First-principles data

formula & space group & case & measured & method & remark & result \\
\hline
orthorhombic Mg2WO5 & Cmcm, #63 & - & - & HSE06 & - & atomic volume 12.0 Å³/atom \\
monoclinic Ag2ZnSiS4 & Pc, #7 & (010) face & - & band alignment in G0W0 (on r2SCAN's bands) & - & E_vac − E_VBM at the G0W0 level 7.11 eV; electron affinity χ of the lowest-energy surface from G_0W_0 3.98 eV \\
triclinic MgCo4P12O36 & P1, #1 & - & - & r²SCAN & the magnetic order is undecided & magnetic moment 0.26 Bohr magnetons per atom \\
MgPd2Sn2 & Pmmn & (101) surface & - & r²SCAN & - & molecular CO2 adsorption energy (DFT, r2SCAN) -0.68 eV \\
tetragonal CaScSb & I4/mmm, #139 & (001) face & - & BEEF-vdW, on RPBE's structures & - & O adsorption energy (BEEF-vdW) -1.23 eV \\
Ag2CdSiTe4 & I-42m & (001) surface & - & r2SCAN+rVV10 & may be polar & surface energy σ 0.86 J/m^2 \\
rock-salt tin arsenide & - & - & - & r²SCAN & - & magnetic moment 0.00 Bohr magnetons per atom \\
Mg2Ti3O8 & P63mc & - & - & r²SCAN & - & atomic volume 10.9 Å³/atom \\
monoclinic Ni2Ge3O8 & C2/m, #12 & (001) face & - & the study of adsorption in HSE06+D4 (starting from r2SCAN's structures) & - & ΔE_ads(CO) at the HSE06-D4 level -0.16 eV \\
1T-chromium ditelluride & P-3m1, #164 & - & - & r2SCAN+rVV10 & - & atomic volume 26.1 Å³/atom \\
BaGa2Se4 & Cccm & - & density 4.78 g/cm³ (SrAl2Se4 type, directly measured density) & r2SCAN+rVV10 & - & mass density 4.91 g/cm3; energy above the lowest-energy combination of other phases -29 meV per atom; cohesive energy 4.00 eV atom⁻¹ \\
monoclinic BiSb15Br48 & Cm, #8 & - & - & HSE06+D3 & - & atomic volume 31.9 Å³/atom \\
orthorhombic Fe5Ir7 & Cmmm, #65 & neutral vacant Fe site (Va_Fe) & - & r²SCAN & - & change in total supercell magnetisation on introducing a vacancy 3.66 μ_B \\
triclinic Ge8Te7S & P-1, #2 & - & - & r2SCAN+D4 & - & mass density 5.59 g/cm3; energy above the lowest-energy combination of other phases 55 meV per atom \\
orthorhombic Zr6ON2 & Pnnm, #58 & - & - & r²SCAN & - & magnetic moment 0.00 Bohr magnetons per atom \\
hexagonal In2TeSe & P-6m2, #187 & - & - & the study of doping limits (r2SCAN+rVV10, against HSE06's band edges) & - & p-type Fermi-level pinning energy above the valence-band maximum -0.55 eV \\
tetragonal MgZnSe2 & P-4m2, #115 & - & - & r2SCAN+rVV10 & - & minimum eigenvalue of the hole effective-mass tensor 0.90 m_e; hole effective mass in the heaviest direction 1.02 m_e; splitting between the spin-up and spin-down valence band maxima 0.00 eV; splitting between the top two valence bands at the VBM 0.00 eV \\
trigonal TbRh3In2 & P-3m1, #164 & - & - & r²SCAN & - & elongation of the Wulff shape 1; flatness of the equilibrium crystal shape 1.008; area fraction of the dominant facet family in the Wulff shape 49 %; weighted surface energy of the Wulff shape 1.31 J/m^2; 5 nm particle formation energy -0.541 eV atom⁻¹; Wulff shape sphericity Ψ 0.92 \\
monoclinic Sm2CuMnO6 & P21/c, #14 & (010) face & - & the study of adsorption in HSE06+D4 (starting from r2SCAN's structures) & - & ΔE_ads(OH) at the HSE06-D4 level 0.52 eV \\
hexagonal GOS & - & - & density 7.34 g/cm³ & r²SCAN & - & mass density 7.32 g/cm3; energy above the lowest-energy combination of other phases -118 meV per atom; cohesive energy 6.75 eV atom⁻¹ \\
orthorhombic Sc4TlS2 & Cmcm, #63 & - & - & r2SCAN+rVV10 & - & shear elastic modulus 48 GPa; elastic modulus (E) 123 GPa \\
tetragonal Zr2TaC3 & I4/mmm, #139 & - & - & r²SCAN & - & mass density 8.96 g/cm3; energy above the lowest-energy combination of other phases 30 meV per atom; cohesive energy 7.92 eV atom⁻¹; electronic density of states at the Fermi level N(E_F) 0.21 per eV per atom \\
Hf2Fe3Si & P63/mmc & (0001) surface & - & r²SCAN & - & E_vac − E_F 3.70 eV \\
cesium silver bismuth chloride double perovskite & Fm-3m, #225 & (110) face & - & r2SCAN+rVV10 & - & surface energy σ 0.29 J/m^2 \\